Relaxed structures from a DFT study of Ga on Al's site at the Al core of the 30° Shockley partial in AlSb (F-43m)

They can include metastable forms and reference structures, such as a clean host or a free molecule. Learned potentials proposed many of the starting structures, and made any amorphous part.

The defect in the dipole's cell (Al287GaSb288), relaxed in r2SCAN:
576
Lattice="23.3494 -21.4254 1.0394 22.1577 21.4254 -0.9375 0 0 17.4789" pbc="T T T"
Sb 13.611 10.251 -0.4
Al 16.154 11.132 -0.263
Al 31.294 11.137 -0.329
Sb 18.73 6.685 -0.212
Sb 26.309 6.668 -0.179
Al 21.26 7.564 -0.176
Al 28.824 7.553 -0.238
Sb 21.23 10.238 -0.191
Sb 28.79 10.225 -0.242
Al 23.755 11.123 -0.185
Sb 16.183 13.814 -0.234
Al 18.722 14.699 -0.156
Al 26.273 14.688 -0.18
Al 18.801 4.013 -0.139
Al 26.386 3.995 -0.117
Sb 23.755 13.798 -0.146
Sb 18.791 17.375 -0.063
Sb 26.299 17.364 -0.096
Al 24.001 0.434 0.04
Al 16.573 0.458 0.047
Al 21.329 18.283 -0.037
Sb 14.118 -0.488 0.136
Al 14.142 -3.17 0.299
Al 29.27 -3.117 0.253
Sb 31.911 -7.559 0.422
Sb 34.464 -3.907 0.416
Al 11.684 -6.869 0.5
Al 34.444 -6.611 0.524
Sb 11.712 -4.239 0.508
Sb 9.135 -7.633 0.642
Al 6.643 -3.151 0.772
Al 37.025 -3.063 0.91
Sb 6.697 -0.457 0.932
Al 4.249 0.486 1.045
Sb 44.9 -0.462 1.166
Al 42.4 0.448 1.232
Sb 4.609 3.143 1.32
Sb 37.194 -0.402 1.365
Al 7.176 4.013 1.394
Sb 7.238 6.692 1.495
Al 37.573 4.08 1.62
Sb 37.619 6.741 1.656
Al 9.789 7.55 1.701
Sb 12.44 3.074 1.825
Sb 35.065 3.257 1.825
Al 32.585 7.616 1.804
Sb 32.568 10.277 1.832
Al 12.344 11.174 1.761
Sb 14.911 6.684 1.868
Sb 30.093 6.679 1.938
Sb 17.43 10.247 1.935
Sb 10.437 -0.67 1.996
Al 14.968 4.006 1.952
Al 30.162 4.003 2.004
Sb 22.526 6.671 2.017
Al 17.448 7.57 1.96
Al 25.047 7.556 2.007
Sb 25.012 10.229 1.996
Al 19.964 11.13 1.992
Al 27.531 11.113 1.951
Sb 19.978 13.807 2.031
Sb 27.521 13.785 1.987
Al 22.506 14.698 2.049
Sb 32.741 -0.453 2.12
Sb 20.076 3.115 2.068
Sb 27.655 3.107 2.071
Al 22.599 3.999 2.081
Sb 22.56 17.374 2.142
Al 25.083 18.281 2.117
Sb 25.304 -0.458 2.22
Al 20.238 0.447 2.244
Al 27.815 0.435 2.182
Sb 17.731 -0.45 2.292
Al 12.821 0.448 2.253
Sb 20.401 -18.297 2.395
Al 22.92 -17.39 2.358
Sb 22.991 -14.714 2.441
Al 22.99 -6.688 2.449
Sb 22.929 -4.014 2.375
Al 17.877 -3.123 2.404
Al 25.451 -3.128 2.381
Al 17.972 -13.806 2.506
Al 25.519 -13.823 2.452
Sb 17.976 -11.135 2.533
Sb 25.546 -11.146 2.482
Al 28.078 -10.259 2.53
Al 20.493 -10.248 2.484
Sb 20.47 -7.575 2.466
Sb 28.072 -7.581 2.5
Al 15.42 -6.707 2.55
Sb 15.377 -4.032 2.499
Sb 30.564 -4.01 2.48
Al 33.091 -3.076 2.533
Al 30.605 -6.687 2.582
Al 10.399 -3.284 2.619
Al 35.055 0.717 2.619
Sb 33.166 -11.178 2.69
Al 12.935 -10.29 2.675
Sb 12.921 -7.626 2.71
Sb 35.716 -7.554 2.741
Al 7.873 -6.758 2.841
Sb 7.885 -4.093 2.905
Al 38.265 -6.699 2.98
Al 8.163 0.458 3.001
Sb 38.324 -4.02 3.07
Al 40.887 -3.142 3.169
Sb 3.081 -0.461 3.238
Al 0.588 0.458 3.301
Sb 41.151 -0.473 3.398
Al 38.654 0.402 3.502
Sb 8.501 3.084 3.562
Sb 38.804 3.103 3.75
Al 11.078 3.913 3.943
Sb 11.074 6.617 3.916
Al 36.365 7.608 3.861
Ga 33.869 4.193 4.006
Sb 33.827 6.816 3.995
Al 13.609 7.555 4.029
Sb 13.612 10.25 3.971
Al 31.308 11.138 4.036
Al 28.832 7.566 4.128
Sb 28.796 10.238 4.126
Al 16.151 11.138 4.109
Sb 16.173 13.822 4.14
Sb 16.256 3.114 4.178
Sb 31.438 3.116 4.173
Al 18.792 4.002 4.234
Al 26.387 3.997 4.248
Sb 18.724 6.676 4.16
Sb 26.318 6.671 4.188
Al 21.255 7.56 4.195
Sb 21.23 10.236 4.178
Al 23.756 11.125 4.184
Sb 23.766 13.803 4.222
Al 18.714 14.7 4.219
Al 26.288 14.696 4.189
Al 31.528 0.419 4.33
Sb 23.875 3.108 4.275
Sb 18.772 17.377 4.319
Sb 26.341 17.376 4.27
Al 21.308 18.281 4.339
Sb 21.537 -0.454 4.417
Sb 29.026 -0.455 4.412
Al 16.408 0.45 4.445
Al 24.041 0.438 4.396
Sb 24.165 -18.289 4.538
Al 19.146 -17.399 4.597
Al 26.701 -17.385 4.552
Sb 26.78 -14.709 4.641
Al 21.731 -13.822 4.634
Sb 24.258 -7.579 4.643
Sb 19.15 -4.019 4.585
Sb 26.732 -4.021 4.589
Al 21.66 -3.125 4.551
Al 29.258 -3.119 4.63
Sb 13.879 -0.469 4.563
Sb 19.214 -14.719 4.673
Al 29.32 -13.823 4.709
Sb 21.75 -11.144 4.666
Sb 29.359 -11.14 4.729
Al 16.719 -10.256 4.73
Al 24.274 -10.255 4.663
Sb 16.697 -7.586 4.719
Al 19.208 -6.691 4.653
Al 26.788 -6.695 4.671
Al 14.098 -3.14 4.673
Sb 14.213 -11.161 4.827
Al 31.899 -10.25 4.849
Sb 31.916 -7.556 4.791
Sb 34.483 -3.906 4.781
Al 11.625 -6.697 4.877
Al 34.451 -6.611 4.89
Sb 11.591 -3.999 4.892
Sb 9.129 -7.619 5.011
Al 6.709 -3.157 5.137
Sb 6.976 -0.473 5.242
Al 35.117 0.715 5.233
Al 37.066 -3.098 5.259
Al 4.446 0.455 5.376
Sb 44.82 -0.461 5.561
Al 42.322 0.45 5.639
Sb 37.432 -0.473 5.715
Sb 4.639 3.128 5.679
Al 7.195 4.004 5.744
Sb 7.248 6.686 5.852
Al 37.603 4.083 5.952
Sb 37.629 6.743 6.024
Sb 35.113 3.235 6.117
Al 9.795 7.55 6.064
Al 12.344 11.176 6.13
Sb 12.399 3.048 6.218
Sb 14.898 6.665 6.242
Al 32.579 7.626 6.207
Sb 32.565 10.285 6.214
Al 14.945 3.981 6.331
Al 30.152 4.008 6.338
Sb 30.087 6.683 6.308
Al 17.439 7.559 6.329
Sb 17.426 10.239 6.302
Al 27.53 11.108 6.322
Sb 20.082 3.115 6.435
Sb 27.647 3.108 6.438
Al 22.604 3.999 6.449
Sb 22.529 6.671 6.385
Al 25.05 7.554 6.373
Sb 25.012 10.227 6.365
Al 19.962 11.124 6.361
Sb 19.981 13.801 6.396
Sb 27.515 13.779 6.363
Al 22.509 14.697 6.414
Sb 32.963 -0.392 6.474
Sb 22.568 17.374 6.5
Al 25.091 18.286 6.471
Sb 17.761 -0.455 6.593
Sb 25.271 -0.462 6.611
Al 20.261 0.446 6.576
Al 27.772 0.436 6.582
Al 22.907 -17.389 6.732
Sb 20.384 -18.296 6.77
Sb 22.986 -14.712 6.812
Al 25.513 -13.814 6.824
Sb 20.468 -7.574 6.842
Al 22.988 -6.689 6.823
Sb 15.379 -4.038 6.84
Sb 22.925 -4.016 6.752
Sb 30.589 -3.988 6.844
Al 17.88 -3.127 6.758
Al 25.445 -3.131 6.754
Al 12.665 0.429 6.805
Al 17.978 -13.802 6.873
Sb 17.978 -11.132 6.908
Sb 25.547 -11.138 6.852
Al 28.081 -10.251 6.902
Al 20.494 -10.247 6.857
Sb 28.082 -7.571 6.87
Al 15.426 -6.712 6.905
Al 30.617 -6.671 6.949
Al 33.122 -3.042 6.89
Al 12.935 -10.293 7.01
Sb 12.924 -7.631 7.005
Sb 33.167 -11.179 7.057
Sb 35.711 -7.552 7.114
Al 7.868 -6.769 7.22
Al 10.373 -3.28 7.194
Sb 7.863 -4.107 7.312
Al 38.259 -6.695 7.362
Sb 38.306 -4.014 7.468
Sb 3.125 -0.454 7.529
Al 40.866 -3.133 7.553
Al 0.627 0.459 7.616
Al 8.002 0.486 7.557
Sb 10.37 -0.663 7.81
Sb 41.057 -0.456 7.821
Al 38.551 0.474 7.964
Sb 8.462 3.114 7.954
Sb 38.781 3.149 8.134
Al 36.362 7.615 8.227
Al 11.055 3.928 8.325
Al 33.866 4.055 8.338
Sb 11.065 6.627 8.289
Sb 13.611 10.251 8.34
Sb 33.853 6.727 8.352
Al 13.604 7.557 8.399
Al 31.293 11.137 8.41
Sb 16.276 3.114 8.544
Sb 31.39 3.134 8.532
Sb 18.73 6.685 8.528
Al 28.824 7.553 8.502
Sb 21.23 10.238 8.549
Sb 28.789 10.225 8.498
Al 16.154 11.132 8.477
Sb 16.183 13.814 8.505
Al 31.607 0.471 8.616
Sb 23.871 3.105 8.647
Al 18.801 4.013 8.6
Al 26.386 3.995 8.62
Sb 26.309 6.668 8.561
Al 21.26 7.564 8.563
Al 23.755 11.123 8.554
Sb 23.755 13.798 8.593
Al 18.723 14.699 8.583
Al 26.273 14.688 8.56
Sb 26.298 17.363 8.643
Sb 29.098 -0.451 8.745
Sb 18.791 17.375 8.676
Al 21.329 18.283 8.703
Sb 21.489 -0.452 8.798
Al 24.001 0.434 8.779
Al 16.573 0.458 8.786
Sb 24.174 -18.29 8.898
Al 26.711 -17.388 8.908
Al 21.646 -3.123 8.923
Sb 14.118 -0.488 8.875
Al 19.142 -17.393 8.974
Sb 19.211 -14.715 9.046
Sb 26.784 -14.711 9
Al 21.73 -13.82 9.007
Sb 21.754 -11.144 9.036
Al 24.277 -10.253 9.035
Sb 24.265 -7.577 9.012
Al 19.195 -6.688 9.024
Al 26.793 -6.69 9.039
Sb 19.133 -4.014 8.957
Sb 26.741 -4.014 8.956
Al 14.142 -3.17 9.039
Al 29.27 -3.117 8.993
Al 29.326 -13.834 9.072
Sb 29.36 -11.148 9.096
Al 16.707 -10.254 9.1
Sb 16.68 -7.581 9.092
Sb 14.191 -11.139 9.197
Al 31.898 -10.255 9.217
Sb 31.911 -7.559 9.161
Al 11.685 -6.869 9.239
Sb 11.712 -4.239 9.247
Sb 34.464 -3.909 9.156
Al 34.444 -6.612 9.263
Sb 9.135 -7.633 9.381
Al 6.643 -3.151 9.512
Al 37.025 -3.065 9.65
Sb 6.697 -0.458 9.671
Al 4.248 0.486 9.784
Sb 44.9 -0.462 9.905
Al 42.4 0.447 9.971
Sb 37.193 -0.405 10.106
Sb 4.608 3.143 10.059
Al 7.176 4.013 10.133
Sb 7.237 6.692 10.234
Al 37.577 4.079 10.355
Sb 37.619 6.741 10.395
Al 9.789 7.55 10.441
Sb 35.07 3.258 10.543
Al 32.586 7.616 10.543
Al 12.344 11.174 10.5
Sb 12.44 3.074 10.565
Sb 14.911 6.683 10.607
Sb 32.568 10.277 10.57
Sb 10.437 -0.67 10.736
Al 14.968 4.006 10.691
Al 30.159 4.001 10.742
Sb 30.094 6.677 10.678
Al 17.448 7.57 10.699
Al 25.047 7.556 10.746
Sb 17.43 10.247 10.675
Sb 25.012 10.229 10.735
Al 19.964 11.13 10.732
Al 27.531 11.113 10.691
Sb 27.521 13.784 10.726
Sb 20.076 3.115 10.807
Sb 27.653 3.107 10.809
Al 22.599 3.999 10.82
Sb 22.526 6.671 10.756
Sb 19.978 13.807 10.771
Al 22.506 14.698 10.789
Sb 32.741 -0.453 10.859
Al 27.813 0.434 10.92
Sb 22.56 17.374 10.881
Al 25.083 18.281 10.856
Sb 25.302 -0.459 10.959
Sb 17.731 -0.45 11.031
Al 12.821 0.448 10.992
Al 20.238 0.447 10.983
Sb 20.398 -18.297 11.134
Al 22.918 -17.39 11.097
Sb 22.929 -4.015 11.115
Al 17.878 -3.123 11.143
Al 25.45 -3.129 11.12
Sb 22.991 -14.715 11.18
Al 17.971 -13.805 11.245
Al 25.518 -13.823 11.191
Sb 25.546 -11.146 11.222
Al 20.493 -10.248 11.223
Sb 20.47 -7.575 11.205
Sb 28.072 -7.582 11.24
Al 22.99 -6.688 11.188
Sb 15.377 -4.032 11.238
Sb 30.564 -4.01 11.22
Sb 17.976 -11.135 11.272
Al 28.078 -10.26 11.269
Al 15.42 -6.707 11.289
Al 30.605 -6.687 11.321
Al 33.091 -3.076 11.272
Sb 33.165 -11.178 11.429
Al 12.935 -10.29 11.414
Sb 12.921 -7.627 11.45
Al 10.399 -3.285 11.359
Al 35.055 0.72 11.357
Sb 35.716 -7.554 11.48
Al 7.873 -6.758 11.58
Sb 7.886 -4.093 11.645
Al 38.265 -6.7 11.72
Al 8.163 0.458 11.741
Sb 38.325 -4.021 11.809
Al 40.887 -3.143 11.909
Sb 3.08 -0.461 11.977
Al 0.588 0.458 12.04
Sb 41.151 -0.473 12.137
Al 38.653 0.4 12.242
Sb 8.501 3.084 12.302
Sb 38.8 3.101 12.49
Al 36.366 7.609 12.6
Al 11.078 3.912 12.682
Al 33.868 4.176 12.744
Sb 11.074 6.617 12.656
Sb 33.828 6.816 12.735
Sb 13.611 10.25 12.711
Al 13.609 7.555 12.768
Al 16.151 11.138 12.849
Al 31.309 11.136 12.776
Sb 16.256 3.113 12.917
Sb 31.425 3.106 12.915
Sb 18.724 6.676 12.899
Sb 26.319 6.671 12.928
Al 21.255 7.56 12.934
Al 28.833 7.566 12.867
Sb 21.23 10.236 12.918
Sb 28.797 10.238 12.865
Al 23.756 11.125 12.924
Sb 16.173 13.821 12.88
Al 26.288 14.696 12.928
Sb 23.875 3.108 13.014
Al 18.792 4.002 12.974
Al 26.387 3.997 12.988
Sb 23.766 13.803 12.961
Al 18.714 14.7 12.959
Sb 26.341 17.376 13.009
Al 24.04 0.438 13.135
Al 31.52 0.41 13.069
Sb 18.771 17.376 13.058
Al 21.307 18.281 13.079
Sb 21.536 -0.454 13.156
Sb 29.019 -0.461 13.151
Al 16.408 0.45 13.184
Sb 24.163 -18.289 13.277
Al 19.143 -17.399 13.336
Al 26.7 -17.385 13.292
Sb 19.15 -4.019 13.324
Sb 26.73 -4.023 13.328
Al 21.66 -3.125 13.291
Sb 13.879 -0.469 13.302
Sb 19.212 -14.72 13.413
Sb 26.78 -14.709 13.38
Al 21.73 -13.823 13.373
Al 29.319 -13.823 13.449
Sb 21.749 -11.145 13.405
Al 24.273 -10.255 13.403
Sb 24.258 -7.58 13.382
Al 19.208 -6.691 13.392
Al 26.787 -6.697 13.41
Al 14.098 -3.14 13.413
Al 29.256 -3.123 13.37
Sb 29.359 -11.14 13.468
Al 16.719 -10.255 13.469
Sb 16.697 -7.586 13.458
Sb 31.916 -7.556 13.53
Sb 34.483 -3.906 13.52
Sb 14.213 -11.161 13.566
Al 31.899 -10.251 13.588
Al 11.625 -6.697 13.617
Al 34.451 -6.611 13.63
Sb 11.591 -3.999 13.631
Sb 9.13 -7.62 13.75
Al 6.709 -3.157 13.876
Al 37.066 -3.098 13.998
Sb 6.976 -0.474 13.981
Al 35.115 0.72 13.973
Al 4.446 0.455 14.115
Sb 44.82 -0.461 14.301
Al 42.322 0.45 14.378
Sb 4.638 3.128 14.418
Sb 37.43 -0.472 14.454
Al 7.195 4.004 14.483
Sb 7.248 6.686 14.591
Al 37.604 4.081 14.696
Sb 37.628 6.743 14.764
Al 9.795 7.55 14.803
Sb 35.115 3.235 14.877
Al 32.58 7.626 14.946
Al 12.343 11.176 14.87
Sb 12.399 3.048 14.958
Sb 14.898 6.665 14.981
Sb 30.087 6.682 15.047
Sb 17.426 10.238 15.042
Sb 32.565 10.285 14.954
Al 14.946 3.981 15.07
Al 30.148 4.007 15.081
Sb 22.528 6.671 15.124
Al 17.439 7.559 15.069
Al 25.05 7.554 15.112
Sb 25.012 10.227 15.104
Al 19.962 11.124 15.1
Al 27.53 11.108 15.062
Sb 19.981 13.801 15.136
Sb 27.515 13.779 15.102
Sb 32.961 -0.392 15.212
Sb 20.082 3.115 15.175
Sb 27.644 3.107 15.179
Al 22.604 3.999 15.189
Al 22.509 14.697 15.153
Sb 22.568 17.374 15.239
Al 25.091 18.286 15.21
Sb 17.761 -0.456 15.333
Al 20.261 0.446 15.316
Al 27.771 0.435 15.322
Sb 25.271 -0.462 15.351
Sb 20.382 -18.296 15.51
Al 22.906 -17.389 15.472
Sb 22.924 -4.017 15.491
Al 17.879 -3.127 15.497
Al 25.445 -3.131 15.494
Al 12.665 0.429 15.545
Sb 22.985 -14.713 15.552
Al 17.977 -13.803 15.612
Al 25.512 -13.814 15.563
Sb 17.978 -11.132 15.647
Sb 25.547 -11.138 15.591
Al 28.081 -10.251 15.642
Al 20.494 -10.248 15.596
Sb 20.468 -7.575 15.581
Sb 28.082 -7.571 15.609
Al 15.426 -6.712 15.644
Al 22.988 -6.69 15.562
Sb 15.379 -4.038 15.579
Sb 30.59 -3.988 15.584
Al 33.122 -3.041 15.629
Al 12.934 -10.293 15.75
Sb 12.924 -7.632 15.744
Al 30.617 -6.671 15.688
Sb 33.167 -11.179 15.797
Sb 35.711 -7.552 15.853
Al 10.373 -3.28 15.934
Al 7.868 -6.769 15.96
Al 38.259 -6.694 16.101
Sb 7.864 -4.108 16.052
Sb 38.306 -4.013 16.208
Al 40.866 -3.132 16.292
Sb 3.125 -0.454 16.269
Al 8.002 0.486 16.297
Al 0.627 0.459 16.355
Sb 10.37 -0.663 16.55
Sb 41.057 -0.456 16.56
Al 38.552 0.476 16.702
Sb 8.462 3.115 16.693
Sb 38.782 3.15 16.877
Sb 11.065 6.627 17.029
Al 36.362 7.616 16.968
Al 11.055 3.928 17.064
Al 33.866 4.057 17.096
Sb 33.853 6.728 17.094
Al 13.604 7.558 17.138
Sb 16.276 3.114 17.284
Sb 31.39 3.134 17.273
Al 31.607 0.471 17.356
Sb 23.871 3.105 17.387
Sb 21.489 -0.453 17.538
Sb 29.099 -0.45 17.485
Sb 24.175 -18.29 17.636
Al 26.711 -17.388 17.647
Al 19.143 -17.393 17.716
Sb 26.784 -14.711 17.74
Al 21.73 -13.82 17.746
Sb 19.133 -4.014 17.696
Sb 26.741 -4.014 17.695
Al 21.646 -3.123 17.662
Sb 19.212 -14.715 17.785
Al 29.326 -13.834 17.811
Sb 21.754 -11.144 17.776
Sb 29.36 -11.148 17.835
Al 16.707 -10.255 17.84
Al 24.277 -10.253 17.774
Sb 16.68 -7.582 17.832
Sb 24.265 -7.577 17.751
Al 19.195 -6.688 17.764
Al 26.793 -6.69 17.778
Sb 14.19 -11.139 17.936
Al 31.898 -10.254 17.956
